CdPbSe₄Sn₂ [Pmmm, #47], sheared by +3.38% between the [100] and [010] axes by DFT-r2SCAN (remark: without LO-TO splitting) => top optical phonon 149 cm⁻¹
zirconium molybdate (ZrMo₂O₈) [C2/m, #12], sheared by +3.38% between the [100] and [010] axes by PET-OMat-S+D3(BJ) (machine-learned potential) (remark: without LO-TO splitting) => top optical phonon 946 cm⁻¹
TiRu3 [Pm-3m] by GAM (remark: without LO-TO splitting) => top optical phonon 260 cm⁻¹
D022 VPt3 [I4/mmm], -0.75% uniaxial strain along [110] by DFT-HSE06 (remark: without LO-TO splitting) => top optical phonon 215 cm⁻¹
Cu₂Ni₃Y [P6/mmm, #191] by DFT-PBEsol (remark: without LO-TO splitting) => top optical phonon 319 cm⁻¹
ordered Rb₀.₅K₁.₅NaAs [P3m1, #156], uniaxially strained by -2% along [11-20] by DFT-HSE06 (remark: without LO-TO splitting) => top optical phonon 170 cm⁻¹
F₆VZn [P312, #149], same cell size and shape as ZnNbF₆ by DFT-r2SCAN (remark: without LO-TO splitting) => top optical phonon 609 cm⁻¹
C15b Laves phase Cu₄MgSn by DFT-PBEsol (remark: without LO-TO splitting) => top optical phonon 317 cm⁻¹